{"formula": "Ni2InBi", "sg": "Pmn21", "case": "+1.2% uniaxial strain along [010]", "xc": "r2SCAN", "near-Fermi-level density of states (DOS, window half-width ≈ 0.2 eV) [states/eV per atom]": 0.561}
{"formula": "ReSSe", "sg": "P63mc", "xc": "r2SCAN", "near-Fermi-level density of states (DOS, window half-width ≈ 0.2 eV) [states/eV per atom]": 0.703}
{"formula": "SnIn2La", "sg": "P4/mmm", "xc": "PBE", "remark": "doubtful: the k-mesh, or the interpolation on it, may be too coarse", "near-Fermi-level density of states (DOS, window half-width ≈ 0.2 eV) [states/eV per atom]": 0.654, "Fermi-surface average of v_F [10⁵ m/s]": 4.830}
{"formula": "CoRuSi4", "sg": "R-3m", "case": "7.5 GPa", "xc": "PBE", "near-Fermi-level density of states (DOS, window half-width ≈ 0.2 eV) [states/eV per atom]": 0.339}
{"formula": "AlRuZrMg", "sg": "F-43m", "case": "using the MgZrRuGa cell parameters", "xc": "PBE", "near-Fermi-level density of states (DOS, window half-width ≈ 0.2 eV) [states/eV per atom]": 0.736, "Fermi-surface average of v_F [10⁵ m/s]": 3.399}
{"formula": "Ni3NdC", "sg": "Pm-3m", "case": "1.5 GPa", "xc": "PBEsol", "near-Fermi-level density of states (DOS, window half-width ≈ 0.2 eV) [states/eV per atom]": 1.868, "spin polarisation of the electronic states near the Fermi level [%]": 65.12, "max. atomic spin moment m_s [Bohr magnetons]": 2.892}
{"formula": "Cu2NiCo", "sg": "R-3m", "xc": "PBEsol", "near-Fermi-level density of states (DOS, window half-width ≈ 0.2 eV) [states/eV per atom]": 0.950, "Fermi-surface average of v_F [10⁵ m/s]": 3.039, "spin polarisation of the electronic states near the Fermi level [%]": -51.07, "max. atomic spin moment m_s [Bohr magnetons]": 1.570, "Drude ħω_p (rms average over x, y and z) [eV]": 5.757, "free-carrier plasma energy in the ab plane [eV]": 6.129}
{"formula": "Ru4HgPb", "sg": "P-6m2", "xc": "PBE", "near-Fermi-level density of states (DOS, window half-width ≈ 0.2 eV) [states/eV per atom]": 1.192, "spin polarisation of the electronic states near the Fermi level [%]": -14.91, "max. atomic spin moment m_s [Bohr magnetons]": 0.855}